Simulation summary

Task: estimate the DFT-PBEsol result for VHfZrNbO8 (I-4) (at 4.5 GPa).
Answer: total magnetic moment per atom 0.17 μB/atom

Task: estimate the DFT (r2SCAN) result for Zr₃Ge₃Si₆N₁₆ (P1).
Answer: average electron effective mass 0.55 m_e

Task: estimate the DFT-PBEsol result for IrAl₂ (P4/mmm).
Answer: electronic DOS in a window of about ±0.2 eV centered on the Fermi energy 0.325 states/eV per atom and avg. Fermi velocity vF 8.399 10⁵ m/s

Q: What does DFT-PBEsol give for Nb₃V₂N₅ (I4/mmm) (-1% isotropic strain within the (001) plane)?
A: The a is 2.997 Å, the unit cell dimension c is 21.51 Å, the volumetric mass density is 7.748 g/cm³, the average nearest-neighbour interatomic distance is 2.096 Å, the shortest Nb–neighbor distance in the first coordination shell is 2.119 Å and the maximum first-shell bond length around niobium is 2.265 Å.

Q: What does DFT-PBE give for HfZrO4 (P-4m2) (+0.8% biaxial strain in the (001) plane) (remark: doubtful)?
A: The hole effective mass (harmonic mean over directions) is 1.496 m_e.

Q: What does PBE+D3(BJ) give for In2Ga2Se3Te (P3m1)?
A: The average volume per atom is 28.3 Å³ per atom.

Task: estimate the SevenNet-0 (machine-learned potential) result for MnFeNi₆ (P4/mmm).
Answer: B0 171 GPa

Task: estimate the HSE06@PBE result for LaAgSeTe (R3m) (remark: doubtful: the cell's symmetry or starting geometry may have kept it from a lower structure).
Answer: computed energy gap 2.41 eV